HfTiCN (P3m1, No. 156) by PBEsol => cell volume per atom 10.8 Å³/atom
Bi2Sb2S3Se3 (Cm) by HSE03 => calculated electronic band gap 0.60 eV
SnGeSb₄Se₈, two-dimensional crystal by MACE-MPA-0 (machine-learned potential) => ΔEf -0.27 eV atom⁻¹
Ga₂AlAs₃ (Imm2, No. 44), (010) surface, t_film = 18.1 Å by r2SCAN+D4 (remark: doubtful: it includes the strain energy of another functional's geometry) => surface energy 0.82 J m-2
TiNbGe₂Si₂ (C2, No. 5), (100) surface, t_film = 8.5 Å by PBE (remark: doubtful: it includes the strain energy of another functional's geometry) => surface energy 1.64 J m-2
Cs₃OCl (Pnma, No. 62), (010) surface, t_film = 6.7 Å by LDA => valence band maximum below the vacuum level 1.72 eV
HfZrSi₂ (Pmn2₁, No. 31), (100) surface, t_film = 5.6 Å by PBEsol => mean density of states in a window of roughly ±0.2 eV centred on EF 0.408 states/eV per atom
K₂As₂SnS₆ (P-3, No. 147) by RPBE => CBM effective mass 0.55 m_e
HgZn5S3Se3 (P3m1), Al substituting for Zn (site 5 of 5), 20% Al by HSE06 (remark: doubtful) => cell spin magnetic moment 0.256 Bohr magnetons, largest local magnetic moment (spin contribution) 0.062 Bohr magnetons
CoNi₂Cu₃ (Pmmm, No. 47), (110) surface, t_film = 4.1 Å by PBE => magnetic moment per atom 0.52 μB per atom
Zn₃SSe₂ (P6₃mc, No. 186), (10-10) surface, t_film = 6.9 Å by RPBE+U => valence band maximum below the vacuum level 5.83 eV
GaN (Cmc21), Mg substituting for Ga, under -1.2% of biaxial strain in the (11-20) plane, 1 in 16 by r2SCAN (remark: doubtful) => cell spin magnetic moment 0.306 Bohr magnetons, largest local magnetic moment (spin contribution) 0.016 Bohr magnetons
Li7ZnSi4 (R3m), close pair by PBEsol => unit cell dimension a 8.582 Å, lattice constant c 18.06 Å, closest separation of the Zn atom pair 3.486 Å
HfTi₂SnO₈ (Imm2, No. 44) by r2SCAN => hole effective mass (harmonic mean over directions) 1.889 m_e, HfTi₃O₈–HfSn₃O₈ mixing energy (Immm endmembers as reference) 16.02 meV atom⁻¹
Zr₂CS MAX phase (P6₃/mmc, No. 194), neutral H interstitial (Hᵢ), 32 atoms per supercell by PBEsol => mean density of states in a window of roughly ±0.4 eV centred on EF 0.241 states/eV per atom
Pt₃Ni₅Si₈ (Pm, No. 6) by PBE => ΔEf -0.56 eV atom⁻¹
SrCd₂As₂ (P-3m1, No. 164), (10-11) surface, t_film = 6.8 Å by PBEsol => average distance from each atom to its closest neighbor 2.740 Å, separation of the film's two opposite outermost atomic planes 4.416 Å, shortest nearest-neighbor distance 2.627 Å
Al₂CO (P-6m2, No. 187), (11-20) surface, t_film = 6.9 Å by PBE => surface energy 1.16 J m-2
Co (Fm-3m), (001) surface, 6.9 Å film by WC => calculated electronic band gap 0.00 eV; vs measured: bulk Co (A1, Fm-3m): band gap 0 eV (metallic, no gap)
Y2Al2GeSi (C2/m), As substituting for Ge, 25% As by PBE => unit cell dimension a 15.46 Å, cell parameter along the b axis 4.052 Å, lattice constant c 10.38 Å, ⟨d⟩ from the doped site to its 9 NNs 2.900 Å, relative change in mean atomic volume 0.007 %
SnSiO₄ (Pmn2₁, No. 31), (100) surface, t_film = 4.4 Å by PBEsol+D3(BJ) => electron affinity (EA) 6.81 eV
AlN (F-43m, No. 216), substitutional S impurity at the N site (S(N)), on 1 of 27 sublattice sites by PBE (remark: doubtful) => cell spin magnetic moment 0.406 Bohr magnetons, largest local magnetic moment (spin contribution) 0.002 Bohr magnetons
MoSeS, two-dimensional crystal by rSCAN => calculated electronic band gap 1.85 eV
GaAlAs₂ (Pmc2₁, No. 26), neutral Al-on-Ga antisite (Al(Ga)), 32 atoms per supercell by HSE06@PBE => calculated max. energy gap near EF 1.582 eV, calculated E_gap (HOMO-LUMO) 1.582 eV
Ta₃Mo₃N₄ (P4mm, No. 99), substitutional P impurity at the N site (P(N)) (site 3 of 4), 25% P substitution by PBE => mean density of states in a window of roughly ±0.4 eV centred on EF 0.435 states/eV per atom
Mg₁₄ZnGa (Amm2, No. 38), substitutional Ag impurity at the Mg site (Ag(Mg)) (site 7 of 7), on 1 of 28 sublattice sites by PBE+D3 => mean density of states in a window of roughly ±0.4 eV centred on EF 0.338 states/eV per atom
ZrSnS₄ (P2/m, No. 10), two-dimensional crystal, number of layers: 2 by HSE06 => valence band maximum below the vacuum level 7.25 eV
PtSeTe (P3m1, No. 156), neutral Se-site vacancy (V(Se)), 27-atom supercell, elemental reference states by PBE => E_f 1.43 eV
1T-SnSe₂ (P-3m1, No. 164), two-dimensional crystal, 1L nanosheet by PBE+D3(BJ) => ΔEf -0.27 eV atom⁻¹
Cu₂AlGaS₄ (I-4, No. 82), neutral Al-on-Ga antisite (Al(Ga)), 32-atom supercell, elemental reference states by PBE+D3(BJ) (remark: doubtful: it includes the strain energy of another functional's geometry) => E_f -0.88 eV
Ag₂In₂SeS₃ (C2, No. 5) by SevenNet-0 (machine-learned potential) => transverse elastic wave velocity in the polycrystal 1.529 km/s, elastic Debye temperature θD 173.1 K
Mo4Se5S3 (Cm), Sb substituting for Mo (site 2 of 4), 1 in 8 by PBE+D3(BJ) (remark: doubtful: the moment doesn't fit the electron count, so bands are partly filled on this k-mesh) => cell spin magnetic moment 0.875 Bohr magnetons, largest local magnetic moment (spin contribution) 0.181 Bohr magnetons